r2SCAN+D3(BJ) predicts that Ti5SnIn2O2 (space group I4/mmm) (remark: doubtful: the cell and its end members may not have kept one structure) has an energy of mixing from Ti3InO and Sn3InO in the Pm-3m structure of 14.54 meV/atom.